The reaction [C6H6N]* + HfCp(OMe)3 → OMe* + [C6H6N]Hf(C5H5)(OMe)2 (HfCp(OMe)3 = (cyclopentadienyl)trimethoxohafnium) at a full inhibitor layer of aniline (bound by aniline + OH* → C6H6N* + H2O; 4.2 per nm²), less one molecule per cell, on a-HfO2 (6.7 OH/nm²) (1.19 nm² supercell, gas pressure 10 Pa) was studied in transition-state theory on rev-vdW-DF2//r2SCAN+rVV10 (remark: not checked against measurements; from a constrained structure, not a true saddle; one patch of a glass that a learned potential made; the products lie above the transition state; with estimated vibrations), where its log10 of the rate constant of the reaction from the adsorbed state in s⁻¹ (250 °C) equals -4.6.